First-principles data

When orthorhombic YMoO<sub>3</sub> (space group #62) is calculated with r2SCAN+U, the energy lowering from the trial's own spin structure to the most stable one found, whether collinear or non-collinear is 0.0 meV per magnetic atom, the non-collinear energy gain ΔE at fixed cell and atomic positions is 0.0 meV per magnetic atom, the stabilisation energy of non-collinear magnetic order with respect to the lowest-energy collinear order is 0.0 meV per magnetic atom, the energy lowering from the most stable planar or collinear to a non-coplanar spin structure is 0.0 meV per magnetic atom, the stabilisation of the most favourable collinear or non-collinear magnetic structure with respect to FM is 58.8 meV per magnetic atom and the net magnetization μ₀M with unconstrained spin directions is 0.00 T.